First-principles data

We ran r²SCAN on Pt2Zn13 in P-1 and found that its C24 is 2.4 GPa, its C25 is -18.9 GPa, its C26 is 0.9 GPa, its C34 is 5.7 GPa, its C35 is 5.9 GPa and its C36 is 16.9 GPa.
We ran r2SCAN+U on Ca2ZrMoO6 in P21/c and found that its site-averaged Mo spin moment (incl. induced contributions) is 2 μ_B.